Simulation summary

monoclinic AgAl$_3$ (space group #13), (110) facet, slab thickness = 14.3 Å | PBE | mean distance to the closest neighbouring atom: 2.774 angstrom | slab thickness d between the centres of the outermost atoms: 13.49 angstrom | closest atom–atom distance: 2.659 angstrom
rhombohedral Cs$_6$OBr$_3$Cl (space group #167) | r2SCAN | calculated bandgap energy: 2.3 eV
chalcopyrite copper indium diselenide, (110) facet, slab thickness = 8.3 Å | SevenNet-l3i5 (machine-learned potential) | surface energy per unit area: 0.3 J/m2
monoclinic Ge$_3$Si$_2$ (space group #8) | PBE (remark: doubtful: it includes the strain energy of another functional's geometry) | formation energy per atom: 0.0 eV atom⁻¹